DFT results

1. L10 PtNi in P4/mmm, no. 123, (110) facet, 9.6 Å slab: PBE magnetic moment 0.55 μB/atom
2. TaVO4 in Cmmm, no. 65: PBE magnetic moment 0.33 μB/atom
3. CoFe2Mn2 in C2/m, no. 12, (100) facet, 11.5 Å slab: RPBE magnetic moment 2.13 μB/atom
4. V3TiO8 in C2/m, no. 12: BLYP magnetic moment 0.25 μB/atom